First-principles data

Crystal, Space group, System, Method, Result, experiment
InBi, P-6m2, -, PBEsol, mass per unit volume 8.57 g/cm3; signed distance to the hull of all other phases (positive above) 101 meV/atom; DOS at EF 0.54 per eV per atom, -
TiAlB4, P6/mmm, -, r2SCAN, mass per unit volume 3.85 g/cm3; signed distance to the hull of all other phases (positive above) 70 meV/atom; E_coh 6.01 eV/atom; DOS at EF 0.28 per eV per atom, -
NaInSeS, P3m1, -, r²SCAN+rVV10, mass per unit volume 4.63 g/cm3; E_coh 3.43 eV/atom, -
Ca3AlO, Pm-3m, -, PBEsol, mass per unit volume 2.48 g/cm3; signed distance to the hull of all other phases (positive above) 14 meV/atom; DOS at EF 0.76 per eV per atom, -
Li2PdSi, P63/mmc, -, r2SCAN, mass per unit volume 3.95 g/cm3; signed distance to the hull of all other phases (positive above) 122 meV/atom; E_coh 3.41 eV/atom; DOS at EF 0.51 per eV per atom, -
NaNiO2, Pmmn, -, r²SCAN+U, mass per unit volume 4.76 g/cm3; signed distance to the hull of all other phases (positive above) 11 meV/atom, "NaNiO2 (monoclinic low-temperature form, C2/m): density = 4.72 g/cm³"
Sb2Te7, C2/m, spin-unpolarized, rev-vdW-DF2, mass per unit volume 6.57 g/cm3; DOS at EF 0.422 per eV per atom, -
beta-PbTeO3, -, -, r2SCAN, mass per unit volume 7.19 g/cm3; signed distance to the hull of all other phases (positive above) 14 meV/atom; E_coh 3.93 eV/atom, "PbTeO3 (triclinic, P-1): density = 7.356 g/cm³ (X-ray density)"
LiCu2O3, I-4m2, -, r2SCAN, mass per unit volume 4.97 g/cm3; signed distance to the hull of all other phases (positive above) 67 meV/atom; E_coh 4.03 eV/atom; DOS at EF 0.36 per eV per atom, -
YScO2, R-3m, -, r2SCAN, mass per unit volume 4.12 g/cm3; signed distance to the hull of all other phases (positive above) 68 meV/atom; E_coh 6.62 eV/atom, -
CsRb8AuO, Cmcm, -, r2SCAN, mass per unit volume 2.24 g/cm3; signed distance to the hull of all other phases (positive above) 59 meV/atom; E_coh 1.49 eV/atom; DOS at EF 0.63 per eV per atom, -
Ti3W, Fm-3m, -, r2SCAN, mass per unit volume 8.23 g/cm3; signed distance to the hull of all other phases (positive above) 81 meV/atom; E_coh 5.45 eV/atom; DOS at EF 1.38 per eV per atom, -
LaNdRhIrO6, P21, -, r2SCAN, mass per unit volume 8.98 g/cm3; signed distance to the hull of all other phases (positive above) 33 meV/atom, -
Mg15Ni14O32, R32, -, r²SCAN+U, mass per unit volume 4.90 g/cm3; signed distance to the hull of all other phases (positive above) 40 meV/atom, -
GaSi2P, R3m, -, r2SCAN, mass per unit volume 3.22 g/cm3; signed distance to the hull of all other phases (positive above) 28 meV/atom; E_coh 4.12 eV/atom, -
BaReOs3Si4, P1, -, r2SCAN, mass per unit volume 10.33 g/cm3; signed distance to the hull of all other phases (positive above) 168 meV/atom; E_coh 6.15 eV/atom; DOS at EF 0.42 per eV per atom, -
Cu2TaNbO6, C2/m, -, r²SCAN+U, mass per unit volume 6.01 g/cm3; signed distance to the hull of all other phases (positive above) 24 meV/atom, -
PbGeSe2, R3m, -, r²SCAN+rVV10, mass per unit volume 7.09 g/cm3; signed distance to the hull of all other phases (positive above) 68 meV/atom; E_coh 3.53 eV/atom, -
CrFeNi2B4, Pmm2, -, r2SCAN, mass per unit volume 6.92 g/cm3; signed distance to the hull of all other phases (positive above) 29 meV/atom; E_coh 5.56 eV/atom; DOS at EF 0.33 per eV per atom, -
K3Li2Nb5O15, P4bm, -, r2SCAN, mass per unit volume 4.27 g/cm3; signed distance to the hull of all other phases (positive above) 18 meV/atom; E_coh 5.99 eV/atom, "density = 4.3 g/cm³ (tungsten bronze, single crystal)"
Cd4SbPI2, Pc, -, r²SCAN+rVV10, mass per unit volume 5.19 g/cm3; signed distance to the hull of all other phases (positive above) 32 meV/atom; E_coh 2.13 eV/atom, -
Bi2SbAsO8, P-1, -, r²SCAN+rVV10, mass per unit volume 8.56 g/cm3; signed distance to the hull of all other phases (positive above) 65 meV/atom; E_coh 4.29 eV/atom, -
TlScZr2Se6, R-3, -, r²SCAN+rVV10, mass per unit volume 4.96 g/cm3; signed distance to the hull of all other phases (positive above) 26 meV/atom; E_coh 4.97 eV/atom, -
MgZnO2, P3m1, -, r2SCAN, mass per unit volume 4.28 g/cm3; signed distance to the hull of all other phases (positive above) 56 meV/atom; E_coh 4.46 eV/atom, -